Calculations on ordered Al0.5Ga0.5P [R3m, No. 160] with DFT (PBE) yield a lowest Γ-point phonon frequency excluding acoustic modes (imaginary reported as negative) of 93.75 cm^-1. Calculations on LaPb3 [Pm-3m, No. 221] with DFT (PBEsol) (remark: doubtful) yield an electronic density of states near the Fermi level (within about 0.2 eV) of 0.664 states/eV per atom and a ⟨vF⟩ of 5.250 10⁵ m/s. With rev-vdW-DF2, we obtain for H2O3Se [P1, No. 1] (at 2 gigapascals) an electron effective mass m* of 1.03 m0. With DFT (PBE), we obtain for KLiHfN2 [P-4m2] a theoretical band-gap energy of 1.77 eV.